First-principles data

Task: estimate the DD-PBE0 on HSE06 geometries result for the Sn(Zn) defect in ZnO (charge +1, spin 1/2, about C3v symmetry, nucleus: Zn with 4 O at 1.95 to 2.04 Å, 3.31 Å from the atom with the most spin, mean of 3 alike) (remark: probably depends on the cell's size; the isotropic part lacks core polarization).
Answer: isotropic ⁶⁷Zn hyperfine coupling a 16.7 MHz and axial ⁶⁷Zn hyperfine coupling b (A∥ = a + 2b) 0.27 MHz